The reaction C2H5S2* → C2H4S + SH* at a full inhibitor layer of 1,2-ethanedithiol (bound by ethanedithiol → C2H5S2* + ½ H2; 6.1 per nm²) on clean (111) facet of Cu (1.48 nm² surface unit cell) was studied in transition-state theory on optB88-vdW//r2SCAN+rVV10 (remark: r2SCAN+rVV10 missed its lab check on layers' densities and losses; with estimated vibrations), where its Arrhenius activation energy of desorption of the gaseous product (250 °C) equals 0.54 eV and its log10 of the rate constant of desorption of the gaseous product in s⁻¹ (250 °C) equals 11.9.
Within transition-state theory on optB88-vdW//r2SCAN+rVV10, the reaction Mo(CO)6 → Mo(CO)5* + CO on hydroxylated monoclinic HfO2(-111) slab with a terminal OH density of 2.3 nm⁻² and a bridging OH density of 2.3 nm⁻² (1.31 nm² slab cell, gas phase at 10 Pa) (remark: not checked against measurements; with estimated vibrations) is found to have a Arrhenius activation energy of desorption of the gaseous product (250 °C) of 0.59 eV and a log10 of the rate constant of desorption of the gaseous product in s⁻¹ (250 °C) of 10.1.
Within transition-state theory on r2SCAN+rVV10, the reaction C4H7O2* → C3H7* + CO2 at a full inhibitor layer of butanoic acid (bound by nPrCOOH → C4H7O2* + ½ H2; 5.6 per nm²) on clean TiN(100) (1.78 nm² surface unit cell) (remark: this method missed its lab check on layers' densities and losses; with estimated vibrations) is found to have a Arrhenius activation energy of desorption of the gaseous product (250 °C) of 0.44 eV, a log10 of the prefactor of desorption of the gaseous product in s⁻¹ (250 °C) of 16.1 and a log10 of the rate constant of desorption of the gaseous product in s⁻¹ (250 °C) of 11.9.
The reaction O-H* + Ru(acac)2(CO)2 → O-Ru(acac)(CO)2* + Hacac (Ru(acac)2(CO)2 = bis(acetylacetonato)dicarbonylruthenium) at a full inhibitor layer of acetic acid (bound by AcOH + OH* → C2H3O2* + H2O; 0.7 per nm²) on SiOCH, modeled as methylated amorphous SiO2 with 2.8 Si-CH3 and 1.4 OH per nm² (1.45 nm² slab cell, gas phase at 10 Pa) was studied in transition-state theory on HSE06-D3(BJ)//r2SCAN+rVV10 (remark: not checked against measurements; one patch of a glass that a learned potential made; the slab may have a lower form; with estimated vibrations), where its Arrhenius activation energy of desorption of the gaseous product (250 °C) equals 0.78 eV and its log10 of the rate constant of desorption of the gaseous product in s⁻¹ (250 °C) equals 11.3.